According to HISS, the Pt_Ga defect in monoclinic ZnGaInO4 (No. 10) (cation-ordered cell, M = 1 μB at charge +2, M = 0 μB at charge +1) (remark: such values missed their lab check) has a FWHM at 0 K of the luminescence from electron capture by a centre of charge +2 of 0.50 eV.
According to rev-vdW-DF2//r2SCAN+rVV10, the etch step (*O)3GeF + HF(g) → (*O)2GeF2 + *OH (HF breaking the Ge-O back bond; Ge in place of the reacting Si atom) on hydroxylated α-cristobalite SiO2(101) (4.9 OH/nm², single silanols) (in-plane cell area of 1.63 nm²) (remark: r2SCAN+rVV10 missed its lab check on barriers; a lower path may exist) has an energy barrier from the adsorbed reactants to the transition state of 1.32 eV, a relative TS energy (separated reactants = 0) of 0.70 eV and a backward barrier of 0.87 eV.